crystal; symmetry; theory; formation energy [eV per atom]
In3S4Sb; Pnma, #62; r2SCAN+rVV10; -0.6
Ag2CuO4Se; P-1, #2; r2SCAN+rVV10; -0.6
Ag2Ir2O5; P2_1/c, #14; r²SCAN; -0.6
Ge3In3Te5; P1, #1; r2SCAN+rVV10; -0.2